Computed values

compound, space group, case, functional, remark, result, experiment
SrHfP₂O₈, P-3, -, HSE06, -, photon energy at which the absorption coefficient reaches 10 μm⁻¹ 6.942 eV; R at 589 nm 6.911 %; refractive index at 589 nm 1.713; optical constant k at λ = 589 nm 0.000; refractive index at 193 nm 2.025; optical constant k at λ = 193 nm 0.069, -
LiCa₂AgCl₆, R3, at 0.5 GPa, N12, -, photon energy at which the absorption coefficient reaches 10 μm⁻¹ 5.311 eV; R at 589 nm 8.874 %; refractive index at 589 nm 1.849; optical constant k at λ = 589 nm 0.000; refractive index at 193 nm 2.440; optical constant k at λ = 193 nm 0.547, -
TlAlPo₂, I4/mcm, +4.5% biaxial strain in the (001) plane, r2SCAN, -, photon energy at which the absorption coefficient reaches 10 μm⁻¹ 1.738 eV; R at 589 nm 37.56 %; refractive index at 589 nm 4.026; optical constant k at λ = 589 nm 0.727; refractive index at 193 nm 1.179; optical constant k at λ = 193 nm 2.168, -
Ca₂AuO₂I, R-3m, -, r2SCAN, -, photon energy at which the absorption coefficient reaches 10 μm⁻¹ 3.547 eV; R at 589 nm 14.84 %; refractive index at 589 nm 2.253; optical constant k at λ = 589 nm 0.000; refractive index at 193 nm 2.314; optical constant k at λ = 193 nm 1.246, -
lutetia, Cmcm, -3% biaxial strain in the (010) plane, r2SCAN, doubtful, photon energy at which the absorption coefficient reaches 10 μm⁻¹ 4.388 eV, -
epsilon-FeSi, P213, "-4.5% biaxial strain in the (110) plane, other dimensions held", mBJ, -, photon energy at which the absorption coefficient reaches 10 μm⁻¹ 0.966 eV; R at 589 nm 48.94 %; refractive index at 589 nm 4.866; optical constant k at λ = 589 nm 1.926; refractive index at 193 nm 2.852; optical constant k at λ = 193 nm 2.088, -
HfZr2TiO8, I4/mmm, -, PBEsol, -, photon energy at which the absorption coefficient reaches 10 μm⁻¹ 2.491 eV; R at 589 nm 22.49 %; refractive index at 589 nm 2.804; optical constant k at λ = 589 nm 0.001; refractive index at 193 nm 2.130; optical constant k at λ = 193 nm 0.901, -
double perovskite Ba₂MgMoO₆, -, -, r2SCAN, -, photon energy at which the absorption coefficient reaches 10 μm⁻¹ 3.163 eV; R at 589 nm 18.18 %; refractive index at 589 nm 2.486; optical constant k at λ = 589 nm 0.000; refractive index at 193 nm 1.959; optical constant k at λ = 193 nm 0.061, -
2H-tungsten ditelluride, -, at 3 GPa, TM, -, photon energy at which the absorption coefficient reaches 10 μm⁻¹ 1.408 eV; R at 589 nm 45.74 %; refractive index at 589 nm 4.760; optical constant k at λ = 589 nm 1.383; refractive index at 193 nm 1.619; optical constant k at λ = 193 nm 2.066, -
cesium hexafluoroiodate(V), R-3, -, HSE06, -, photon energy at which the absorption coefficient reaches 10 μm⁻¹ 5.402 eV; R at 589 nm 4.995 %; refractive index at 589 nm 1.576; optical constant k at λ = 589 nm 0.000; refractive index at 193 nm 0.449, -
krypton, Fm-3m, -, r2SCAN+D3(BJ), -, photon energy at which the absorption coefficient reaches 10 μm⁻¹ 8.714 eV; R at 589 nm 3.397 %; refractive index at 589 nm 1.452; optical constant k at λ = 589 nm 0.000; refractive index at 193 nm 1.564; optical constant k at λ = 193 nm 0.000, "Kr (solid, Fm-3m): refractive index 1.367 (at 589 nm, 67 K)"
Bi₂InO₄F, C2/m, +1.6% biaxial strain in the (001) plane, HSE06, -, photon energy at which the absorption coefficient reaches 10 μm⁻¹ 4.358 eV; R at 589 nm 15.72 %; refractive index at 589 nm 2.314; optical constant k at λ = 589 nm 0.000; refractive index at 193 nm 2.341; optical constant k at λ = 193 nm 1.421, -